First-principles data

HSE06 + SOC run on PbGaO(BO3) (Pnma), hole transport finished: absolute Seebeck coefficient S(T = 300 K) at doping level N = 1e+18 cm⁻³ = 619 uV/K, absolute Seebeck coefficient S(T = 300 K) at doping level N = 1e+19 cm⁻³ = 421 uV/K, absolute Seebeck coefficient S(T = 300 K) at doping level N = 1e+20 cm⁻³ = 225 uV/K, absolute Seebeck coefficient S(T = 300 K) at doping level N = 1e+21 cm⁻³ = 61 uV/K
HSE06 + SOC run on α-HIO3, hole transport finished: absolute Seebeck coefficient S(T = 300 K) at doping level N = 1e+18 cm⁻³ = 621 uV/K, absolute Seebeck coefficient S(T = 300 K) at doping level N = 1e+19 cm⁻³ = 424 uV/K, absolute Seebeck coefficient S(T = 300 K) at doping level N = 1e+20 cm⁻³ = 240 uV/K, absolute Seebeck coefficient S(T = 300 K) at doping level N = 1e+21 cm⁻³ = 95 uV/K
HSE06 + SOC run on TlIn3F10 (Pmma), mobile electrons finished: absolute Seebeck coefficient S(T = 300 K) at doping level N = 1e+18 cm⁻³ = -535 uV/K, absolute Seebeck coefficient S(T = 300 K) at doping level N = 1e+19 cm⁻³ = -339 uV/K, absolute Seebeck coefficient S(T = 300 K) at doping level N = 1e+20 cm⁻³ = -157 uV/K, absolute Seebeck coefficient S(T = 300 K) at doping level N = 1e+21 cm⁻³ = -34 uV/K
HSE06 + SOC run on Se2S (C2), mobile electrons finished: absolute Seebeck coefficient S(T = 300 K) at doping level N = 1e+18 cm⁻³ = -488 uV/K, absolute Seebeck coefficient S(T = 300 K) at doping level N = 1e+19 cm⁻³ = -296 uV/K, absolute Seebeck coefficient S(T = 300 K) at doping level N = 1e+20 cm⁻³ = -135 uV/K, absolute Seebeck coefficient S(T = 300 K) at doping level N = 1e+21 cm⁻³ = -57 uV/K
HSE06 + SOC run on Sr6ScGa(BO3)6 (R-3), holes (remark: The holes are so heavy that they may hop rather than move in bands, which the calculation assumes) finished: absolute Seebeck coefficient S(T = 300 K) at doping level N = 1e+18 cm⁻³ = 809 uV/K, absolute Seebeck coefficient S(T = 300 K) at doping level N = 1e+19 cm⁻³ = 610 uV/K, absolute Seebeck coefficient S(T = 300 K) at doping level N = 1e+20 cm⁻³ = 412 uV/K, absolute Seebeck coefficient S(T = 300 K) at doping level N = 1e+21 cm⁻³ = 218 uV/K
HSE06 + SOC run on CaH2P2O7 (C2/c), electrons finished: absolute Seebeck coefficient S(T = 300 K) at doping level N = 1e+18 cm⁻³ = -410 uV/K, absolute Seebeck coefficient S(T = 300 K) at doping level N = 1e+19 cm⁻³ = -219 uV/K, absolute Seebeck coefficient S(T = 300 K) at doping level N = 1e+20 cm⁻³ = -71 uV/K
HSE06 + SOC run on Ti2GeO6 (P4_2/mnm), hole transport finished: absolute Seebeck coefficient S(T = 300 K) at doping level N = 1e+18 cm⁻³ = 565 uV/K, absolute Seebeck coefficient S(T = 300 K) at doping level N = 1e+19 cm⁻³ = 368 uV/K, absolute Seebeck coefficient S(T = 300 K) at doping level N = 1e+20 cm⁻³ = 180 uV/K, absolute Seebeck coefficient S(T = 300 K) at doping level N = 1e+21 cm⁻³ = 51 uV/K
HSE06 + SOC run on BeSnP2 (I-42d), hole transport finished: absolute Seebeck coefficient S(T = 300 K) at doping level N = 1e+18 cm⁻³ = 448 uV/K, absolute Seebeck coefficient S(T = 300 K) at doping level N = 1e+19 cm⁻³ = 264 uV/K, absolute Seebeck coefficient S(T = 300 K) at doping level N = 1e+20 cm⁻³ = 118 uV/K, absolute Seebeck coefficient S(T = 300 K) at doping level N = 1e+21 cm⁻³ = 40 uV/K
HSE06 + SOC run on Ca3Zr2O7 (Cmcm), hole transport finished: absolute Seebeck coefficient S(T = 300 K) at doping level N = 1e+18 cm⁻³ = 586 uV/K, absolute Seebeck coefficient S(T = 300 K) at doping level N = 1e+19 cm⁻³ = 391 uV/K, absolute Seebeck coefficient S(T = 300 K) at doping level N = 1e+20 cm⁻³ = 221 uV/K, absolute Seebeck coefficient S(T = 300 K) at doping level N = 1e+21 cm⁻³ = 126 uV/K
r2SCAN + SOC run on ordered In0.5Ga2.5As2 (R3m), hole transport (remark: The undoped crystal's own electrons and holes change the coefficient by 10 μV/K or more up to 10²⁰ per cm³ at 300 K, up to 10²⁰ at 600 K and up to 10²⁰ at 900 K, and the second set's often at heavier doping and lower temperature too. Those values, of which some even have their sign reversed, hang on the overlap, and on giving electrons and holes the same relaxation time. r2SCAN can close a real gap. HSE06 gives these bands no gap) finished: absolute Seebeck coefficient S(T = 300 K) at doping level N = 1e+18 cm⁻³ = -4 uV/K, absolute Seebeck coefficient S(T = 300 K) at doping level N = 1e+19 cm⁻³ = -4 uV/K, absolute Seebeck coefficient S(T = 300 K) at doping level N = 1e+20 cm⁻³ = -3 uV/K, absolute Seebeck coefficient S(T = 300 K) at doping level N = 1e+21 cm⁻³ = -1 uV/K
HSE06 + SOC run on Rb2SiAs2 (Ibam), hole transport finished: absolute Seebeck coefficient S(T = 300 K) at doping level N = 1e+18 cm⁻³ = 502 uV/K, absolute Seebeck coefficient S(T = 300 K) at doping level N = 1e+19 cm⁻³ = 307 uV/K, absolute Seebeck coefficient S(T = 300 K) at doping level N = 1e+20 cm⁻³ = 135 uV/K, absolute Seebeck coefficient S(T = 300 K) at doping level N = 1e+21 cm⁻³ = 50 uV/K
HSE06 + SOC run on ZrGeTe4 (Cmc21), holes finished: absolute Seebeck coefficient S(T = 300 K) at doping level N = 1e+18 cm⁻³ = 372 uV/K, absolute Seebeck coefficient S(T = 300 K) at doping level N = 1e+19 cm⁻³ = 187 uV/K, absolute Seebeck coefficient S(T = 300 K) at doping level N = 1e+20 cm⁻³ = 73 uV/K, absolute Seebeck coefficient S(T = 300 K) at doping level N = 1e+21 cm⁻³ = 30 uV/K